Calculations on SrCu$_2$Te$_2$ in I4/mmm, tetragonal (-1.2% uniaxial strain along [100]) with DFT-PBEsol yield a lowest Γ-point phonon frequency excluding acoustic modes (imaginary reported as negative) of 39.58 cm^-1. Calculations on Ba2Ni3S5 in Cmmm with DFT-PBEsol yield a lowest Γ-point phonon frequency excluding acoustic modes (imaginary reported as negative) of -82.42 cm^-1. With rev-vdW-DF2, we obtain for tetragonal rutile SnO$_2$ (+3.6% shear strain between [001] and [110]) a lowest Γ-point phonon frequency excluding acoustic modes (imaginary reported as negative) of 95.18 cm^-1. Calculations on MoCo$_3$ in I4/mmm, tetragonal with EAM (force field) yield a lowest Γ-point phonon frequency excluding acoustic modes (imaginary reported as negative) of 138.2 cm^-1. Calculations on RbK2ScCl6 in R-3 (+1.5% uniaxial strain along [11-20]) with DFT-r2SCAN yield a lowest Γ-point phonon frequency excluding acoustic modes (imaginary reported as negative) of 58.66 cm^-1, a mean clamped-ion dielectric constant of 2.441 and an isotropically averaged refractive index n(λ → ∞) of 1.562. With DFT-HSE06, we obtain for ScZrRuPt in F-43m, cubic (-1% biaxial strain in the (001) plane) a lowest Γ-point phonon frequency excluding acoustic modes (imaginary reported as negative) of 106.4 cm^-1. Calculations on Pd4CuGaAs in P4/mmm with DFT-PBEsol yield a lowest Γ-point phonon frequency excluding acoustic modes (imaginary reported as negative) of 92.72 cm^-1, a basal-plane resistivity due to electron-phonon scattering at 300 K of 19.00 uOhm cm, a phonon-induced electrical resistivity in the c direction at 300 K of 13.22 uOhm cm, an electron-phonon coupling constant λ of 0.436 and an electron mean free path at 300 K of 9.502 nm. With DFT-r2SCAN, we obtain for Ge3CO8 in C2 a lowest Γ-point phonon frequency excluding acoustic modes (imaginary reported as negative) of 53.52 cm^-1, a mean clamped-ion dielectric constant of 2.511 and an isotropically averaged refractive index n(λ → ∞) of 1.585. Calculations on SrPb2F6 in Immm with DFT-PBEsol yield a lowest Γ-point phonon frequency excluding acoustic modes (imaginary reported as negative) of 54.64 cm^-1, a mean clamped-ion dielectric constant of 3.025 and an isotropically averaged refractive index n(λ → ∞) of 1.739. Calculations on Cd$_4$Se$_3$Te in R3m, rhombohedral with DFT-PBEsol yield a lowest Γ-point phonon frequency excluding acoustic modes (imaginary reported as negative) of 24.23 cm^-1. With r²SCAN+D3(BJ), we obtain for SbS2 in C2/m (-0.5% biaxial strain in the (001) plane) a lowest Γ-point phonon frequency excluding acoustic modes (imaginary reported as negative) of 48.66 cm^-1. With DFT-PBEsol, we obtain for Mg$_3$ZnS$_4$ in Cmmm, orthorhombic a lowest Γ-point phonon frequency excluding acoustic modes (imaginary reported as negative) of 85.73 cm^-1, a direction-averaged lattice contribution to the thermal conductivity at 300 K of 3.274 W/(m K) and a lattice thermal conductivity (κ$_{xx}$ + κ$_{yy}$ + κ$_{zz}$)/3 at 300 K with one isotope per element of 3.304 W/(m K). With SevenNet-0 (machine-learned potential), we obtain for InGa$_2$AlSb$_2$As$_2$ in Cm, monoclinic (-1% uniaxial strain along [001]) a lowest Γ-point phonon frequency excluding acoustic modes (imaginary reported as negative) of 51.91 cm^-1. Calculations on Ca$_2$ScO$_3$ in Immm, orthorhombic with DFT-PBEsol yield a lowest Γ-point phonon frequency excluding acoustic modes (imaginary reported as negative) of 204.3 cm^-1, an electron-phonon coupling constant λ of 0.349 and an electron mean free path at 300 K of 7.381 nm. Calculations on Ge$_4$C in R3m, rhombohedral (+3% biaxial strain in the (0001) plane, other dimensions held) with DFT-r2SCAN yield a lowest Γ-point phonon frequency excluding acoustic modes (imaginary reported as negative) of 54.09 cm^-1. With DFT-r2SCAN, we obtain for Mn2IrIn in F-43m (remark: not the ground state) a lowest Γ-point phonon frequency excluding acoustic modes (imaginary reported as negative) of 122.5 cm^-1. With DFT-HSE06, we obtain for InAl$_4$SbAs$_4$ in R3m, rhombohedral (-0.5% biaxial strain in the (11-20) plane) a lowest Γ-point phonon frequency excluding acoustic modes (imaginary reported as negative) of 40.12 cm^-1. With DFT-HSE06, we obtain for Co2Si in Fm-3m (-2% biaxial strain in the (001) plane) (remark: doubtful) a lowest Γ-point phonon frequency excluding acoustic modes (imaginary reported as negative) of 198.8 cm^-1. Calculations on LiAgAsCl$_6$ in C2, monoclinic with SevenNet-l3i5 (machine-learned potential) yield a lowest Γ-point phonon frequency excluding acoustic modes (imaginary reported as negative) of 38.95 cm^-1. With EAM (force field), we obtain for Ni5Al in Cmmm (-3% uniaxial strain along [001]) a lowest Γ-point phonon frequency excluding acoustic modes (imaginary reported as negative) of 184.4 cm^-1. Calculations on Cs$_2$Cu$_2$Cl$_2$IBr in Amm2, orthorhombic with PET-MAD-S 1.6 (machine-learned potential) yield a lowest Γ-point phonon frequency excluding acoustic modes (imaginary reported as negative) of 38.68 cm^-1. With DFT-PBEsol, we obtain for Ca$_2$CuZnO$_4$ in P4/mmm, tetragonal a lowest Γ-point phonon frequency excluding acoustic modes (imaginary reported as negative) of -109.0 cm^-1. With DFT-HSE06, we obtain for La$_3$In$_2$Al in P-3m1, trigonal a lowest Γ-point phonon frequency excluding acoustic modes (imaginary reported as negative) of 63.37 cm^-1. Calculations on TaVMoRu in P4mm, tetragonal (+1.5% biaxial strain in the (100) plane, other dimensions held) with DFT-PBEsol yield a lowest Γ-point phonon frequency excluding acoustic modes (imaginary reported as negative) of 116.2 cm^-1.